{"compound": "AgGe₂As₃", "space_group": "Cc", "method": "r2SCAN+rVV10", "net moment [μB/atom]": 0.00}